First-principles data

[DFT (r2SCAN)] Eu2B5O9(OH)·H2O [P1]: average partial charge on europium by Bader partitioning = 1.66 e, average partial charge on hydrogen by Bader partitioning = 0.60 e, average partial charge on boron by Bader partitioning = 2.43 e, average partial charge on oxygen by Bader partitioning = -1.57 e
[r²SCAN+U] Eu3Mn2CmO8 [Amm2]: average partial charge on europium by Bader partitioning = 1.80 e, average partial charge on manganese by Bader partitioning = 1.76 e, mean net Bader charge per curium atom = 2.08 e, average partial charge on oxygen by Bader partitioning = -1.37 e